First-principles data

formula & case & theory & remark & 0 K thermochemical limit for the reaction [eV] \\
\hline
gas-phase dissociative ionization e⁻ + ZnMe(OAc) → Zn(OAc) + CH3⁺ + 2 e⁻ & - & PBE0-D3(BJ)//ωB97X-D3(BJ) & not checked against measurements & 13.03 \\
the gas-phase dissociative ionization e⁻ + ZnMe(CH2tBu) → ZnMe⁺ + CH2tBu + 2 e⁻ & - & ωB97M-V//ωB97X-D3(BJ) & not checked against measurements & 10.29 \\
dissociation of an isolated CH$_{3}$CF$_{2}$CH$_{3}$ molecule into CH$_{3}$CFCH$_{3}$ and F⁻ upon capture of a free electron & parent molecule: 2,2-difluoropropane & CCSD(T)//ωB97X-D3(BJ) & not checked against measurements & 1.88 \\
dissociation of an isolated SiH$_{2}$Br molecule into SiHBr and H⁻ upon capture of a free electron & - & CCSD(T)//ωB97X-D3(BJ) & not checked against measurements & 1.76 \\
gas-phase DEA reaction e⁻ + BrCl → Br⁻ + Cl & - & B2GP-PLYP-D3(BJ)//ωB97X-D3(BJ) & not checked against measurements & -1.18 \\
gas-phase dissociative electron attachment e⁻ + Hf(NH2)2(NMe2) → Hf(NH2)2 + NMe2⁻ & - & B2GP-PLYP-D3(BJ)//ωB97X-D3(BJ) & not checked against measurements; the spin-orbit correction may lower a closed shell slightly too much & 3.40 \\
the gas-phase dissociative electron attachment e⁻ + ZnMeBr → ZnMe⁻ + Br & - & B2GP-PLYP-D3(BJ)//ωB97X-D3(BJ) & not checked against measurements & 3.32 \\
gas-phase dissociative ionization e⁻ + NHEt → CH2=NH⁺ + CH3 + 2 e⁻ & parent molecule: ethylaminyl radical & ωB97M-V//ωB97X-D3(BJ) & not checked against measurements & 10.72 \\
the gas-phase dissociative electron attachment e⁻ + SiFCl2 → SiCl2 + F⁻ & - & CCSD(T)//ωB97X-D3(BJ) & not checked against measurements & 1.28 \\
gas-phase dissociative ionization e⁻ + Ta(allyl)Cl4 → TaCl4⁺ + allyl + 2 e⁻ & - & B2GP-PLYP-D3(BJ)//ωB97X-D3(BJ) & not checked against measurements & 9.10 \\
dissociation of an isolated GaH$_{2}$I molecule into GaHI and H⁻ upon capture of a free electron & - & B2GP-PLYP-D3(BJ)//ωB97X-D3(BJ) & not checked against measurements & 2.66 \\
gas-phase dissociative electron attachment e⁻ + BF3(NHMe2) → BF2(NHMe2)⁻ (as loosely held pieces) + F & - & r²SCAN-D4//ωB97X-D3(BJ) & not checked against measurements & 7.00 \\
gas-phase dissociative ionization e⁻ + SnEt4 → SnEt3⁺ + C2H5 + 2 e⁻ & - & ωB97M-V//ωB97X-D3(BJ) & not checked against measurements & 8.88 \\
gas-phase dissociative electron attachment e⁻ + GeMe2F2 → GeMeF2⁻ + CH3 & - & r²SCAN-D4//ωB97X-D3(BJ) & not checked against measurements & 0.87 \\
gas-phase dissociative electron attachment e⁻ + TiEtCl3 → TiEtCl2 + Cl⁻ & - & B2GP-PLYP-D3(BJ)//ωB97X-D3(BJ) & not checked against measurements & 0.88 \\
electron-induced dipolar dissociation of gaseous RhF$_{2}$ into F⁻ and RhF⁺ & - & CCSD(T)//ωB97X-D3(BJ) & not checked against measurements & 10.25 \\
gas-phase reaction e + Fe(CO)$_{4}$(OH$_{2}$) → CO⁺ + Fe(CO)$_{3}$(OH$_{2}$) + 2e & - & B2GP-PLYP-D3(BJ)//ωB97X-D3(BJ) & not checked against measurements; the double hybrid and the other functionals disagree; spin-contaminated & 16.91 \\
gas-phase dissociative ionization e⁻ + Hf(NMe2)(OH)3 → Hf(OH)3 + NMe2⁺ + 2 e⁻ & - & PBE0-D3(BJ)//ωB97X-D3(BJ) & not checked against measurements; a ground state's spin is unsure; the ion is taken intact, though it has a lower isomer & 12.50 \\
electron-induced dipolar dissociation of gaseous BHBr into H⁻ and BBr⁺ & - & B2GP-PLYP-D3(BJ)//ωB97X-D3(BJ) & not checked against measurements & 11.81 \\
Zr(OH)$_{2}$⁻ formation by electron attachment to gas-phase ZrF(OH)$_{2}$ with loss of a neutral fluorine atom & - & CCSD(T)//ωB97X-D3(BJ) & not checked against measurements & 6.28 \\
the gas-phase dissociative ionization e⁻ + RuF3Cl → RuF3 + Cl⁺ + 2 e⁻ & - & CCSD(T)//ωB97X-D3(BJ) & not checked against measurements; some of this molecule's thresholds have a large triples correction; a ground state's spin is unsure & 15.31 \\
gas-phase reaction e + IrCl → Cl⁺ + Ir + 2e & - & B2GP-PLYP-D3(BJ)//ωB97X-D3(BJ) & not checked against measurements & 16.35 \\
the gas-phase ion-pair formation e⁻ + RuH2(CO) → RuH2⁻ + CO⁺ + e⁻ & - & CCSD(T)//ωB97X-D3(BJ) & not checked against measurements & 15.45 \\
the gas-phase ion-pair formation e⁻ + EtCHO → CH2CH2CHO⁺ (much stretched) + H⁻ + e⁻ & parent molecule: propanal & PBE0-D3(BJ)//ωB97X-D3(BJ) & not checked against measurements; DFT may falsely share the charge between the ion's pieces & 11.82 \\
the gas-phase dissociative electron attachment e⁻ + GeCl3(OCH2CF3) → GeCl2(OCH2CF3)⁻ + Cl & - & PBE0-D3(BJ)//ωB97X-D3(BJ) & not checked against measurements & -0.07 \\
the gas-phase ion-pair formation e⁻ + Ti(NHMe)(OMe)3 → Ti(NHMe)(OMe)2⁺ + OCH3⁻ + e⁻ & - & r²SCAN-D4//ωB97X-D3(BJ) & not checked against measurements & 8.82 \\
dissociative electron attachment to gas-phase W(CO)$_{3}$(PH$_{3}$) producing W(CO)$_{2}$(PH$_{3}$)⁻ and CO & - & PBE0-D3(BJ)//ωB97X-D3(BJ) & not checked against measurements & 1.04 \\
the gas-phase dissociative electron attachment e⁻ + Si(OtBu) → Si + OtBu⁻ & - & ωB97M-V//ωB97X-D3(BJ) & not checked against measurements & 2.85 \\
gas-phase ion-pair formation e⁻ + AlH2Me → AlH2⁺ + CH3⁻ + e⁻ & - & B2GP-PLYP-D3(BJ)//ωB97X-D3(BJ) & not checked against measurements & 10.53 \\
dissociation of an isolated SbOF molecule into SbF and O⁻ upon capture of a free electron & - & r²SCAN-D4//ωB97X-D3(BJ) & not checked against measurements & 3.25 \\
the gas-phase dissociative electron attachment e⁻ + Hdmae → NMe2⁻ + CH2CH2OH & parent molecule: 2-dimethylaminoethanol & r²SCAN-D4//ωB97X-D3(BJ) & not checked against measurements & 2.59 \\
gas-phase dissociative ionization e⁻ + Ni(CO)2(NMe3) → Ni(CO)2⁺ + NMe3 + 2 e⁻ & - & ωB97M-V//ωB97X-D3(BJ) & not checked against measurements; far from the other functionals; the double hybrid and the other functionals disagree & 8.20 \\